Within HSE06 hybrid DFT, Na2Ba2(O2)3 [P21/c] is found to have a theoretical VBM–CBM gap of 4.82 eV.

Within HSE06 hybrid DFT, hexagonal Ca12RhCu11As12 [No. 189] is found to have a density of 4.98 g/cc and an energy above the convex hull of competing phases of 21 meV/atom.